Simulation summary

[HSE03] LaRhPtSi2 (P4/nmm): atomic volume = 17.7 Å3/atom
[HSE06] V7Ru (I4/mmm), -1.5% uniaxial strain along [001]: density of electronic states g(E) within roughly 0.2 eV on either side of the Fermi level = 0.803 states/eV per atom, E(ε) − E(0) = 1.428 meV atom⁻¹, uniaxial tensile stress (negative in compression) = -1.667 GPa
[SCAN] La3B2C2As2 (C2/m) (remark: doubtful: it includes the strain energy of another functional's geometry): heat of formation = -0.66 eV/atom
[PBEsol] titanium sesquioxide (Ia-3): net magnetization = 0.34 μB/atom
[HSE06] ordered Sn0.5Si0.5O2 (P4122): atomic volume = 21.9 Å3/atom
[PBEsol] Zr4HfTaMo2C8 (C2/m), -1% biaxial strain parallel to (001): density of electronic states g(E) within roughly 0.4 eV on either side of the Fermi level = 0.327 states/eV per atom, E(ε) − E(0) = 4.232 meV atom⁻¹, ⟨σ_∥⟩ (tension positive) = -5.756 GPa
[LDA] InSbSe3 (P3m1): atomic volume = 25.6 Å3/atom
[SG4] thiourea (CH4N2S) (Pnma), at 6 GPa: effective mass of electrons = 1.18 mₑ
[PBEsol] CdInSbSe (R3m): bulk modulus B = 46 GPa
[PBEsol] LaZnGa3 (I-4m2), under +5.4% shear between [100] and [001]: calculated band gap = 0.00 eV
[PBEsol] La3CoInS7 (P63), spins alternating (0001) planes (remark: doubtful: the cells may differ in a second way, such as a distortion that only some of them made, so their differences needn't come from the stated change): energy difference ΔE relative to the calculation started from ferromagnetic (FM) order = -19.67 meV per Co atom
[r2SCAN+rVV10] Hf4Pt3Co (Pm): atomic volume = 17.8 Å3/atom